Computed values

1. MnFeSi [P-62m], (10-10) surface, 10.9 Å film: HSEsol (remark: doubtful) E_vac − E_F 4.38 eV
2. Ti12InSn3 [Pmmm], neutral Ti vacancy (site 1 of 5), 32-atom cell, from the pure elements: OFR2 (remark: doubtful: it includes the strain energy of another functional's geometry) formation enthalpy 1.74 eV